First-principles data

| compound | functional | remark | result |
|---|---|---|---|
| film of monoclinic HfO2(10-1) on tetragonal BaTiO3(110) | r2SCAN+rVV10 | - | work of separation 2.15 J/m²; shortest distance across 1.88 Å; interface dipole 0.219 eV |
| film of cubic GaP(110) on hexagonal AlN(11-20) | r2SCAN+rVV10 | - | work of separation 1.21 J/m²; shortest distance across 1.82 Å; interface dipole 0.990 eV |
| film of ReO3-type ScF3(110) on cubic InP(110) | r2SCAN+rVV10 | - | work of separation 0.858 J/m²; shortest distance across 2.23 Å; interface dipole 1.83 eV |
| film of 3C-Ag(111) on rhombohedral Ba3Nb2O8(0001), lattice match 2 | r2SCAN+rVV10 | this method failed a lab check: work of separation | work of separation 0.422 J/m² |
| film of cubic YN(100) on cubic CaO(100) | r2SCAN+rVV10 | - | work of separation 2.12 J/m²; shortest distance across 2.43 Å; interface dipole 1.10 eV |
| Mo(110) on N-terminated TaN(10−12) (tungsten carbide structure) | r2SCAN+rVV10 | - | work of separation 3.71 J/m²; work of adhesion (at most twice the metal's surface energy) 3.71 J/m²; contact angle 84.2 degrees; spacing 1.37 Å |
| film of tetragonal SnO2(100) on tetragonal MnF2(100), lattice match 2 | r2SCAN+rVV10 | - | work of separation 2.25 J/m²; shortest distance across 2.02 Å; interface dipole 0.612 eV |
| film of cubic NaCl(110) on tetragonal RbAgO(100), lattice match 2 | r2SCAN+rVV10 | - | work of separation 0.472 J/m²; shortest distance across 2.21 Å; interface dipole 1.39 eV |
| film of monoclinic Ir4Si5(100) on trigonal MgI2(0001) | r2SCAN+rVV10 | this method failed a lab check: work of separation | work of separation 0.287 J/m² |
| Pnma TiSi(110) on F-43m BeSe(110) | r2SCAN+rVV10 | this method failed a lab check: work of separation | work of separation 1.03 J/m² |
| film of hexagonal MoS2(0001) on chalcopyrite CuBS2(110) | r2SCAN+rVV10 | - | work of separation 0.272 J/m²; shortest distance across 3.24 Å; interface dipole 0.139 eV |
| Fm-3m CaF2(111) on Fm-3m KBr(100) | r2SCAN+rVV10 | - | work of separation 0.236 J/m²; shortest distance across 2.83 Å; interface dipole 0.423 eV |